{"formula": "SrPtGe", "sg": "P213, #198", "xc": "HSE06 + SOC", "undoped Seebeck coefficient at 300 K in the density-of-states scattering model [μV/K]": -1, "undoped Seebeck coefficient at 600 K in the density-of-states scattering model [μV/K]": 0, "undoped Seebeck coefficient at 900 K in the density-of-states scattering model [μV/K]": 1}
{"formula": "ordered BaTe0.5Se2.5", "sg": "Cm, #8", "case": "at T = 300 K", "xc": "r²SCAN+rVV10", "phonon thermal conductivity [W m⁻¹ K⁻¹]": 0.83, "monoisotopic lattice thermal conductivity [W m⁻¹ K⁻¹]": 0.84, "lattice thermal conductivity κ_L for 100 nm grains [W m⁻¹ K⁻¹]": 0.66, "phonon thermal diffusivity [mm²/s]": 0.64, "C_V [MJ/(m³ K)]": 1.31, "heat-capacity-weighted anharmonic linewidth-to-frequency ratio in percent": 4.2}